First-principles data

* tetragonal HfGeSe [P4/nmm], (100) face, 7.4 Å film: r²SCAN+D3(BJ)-ATM electron affinity 4.50 eV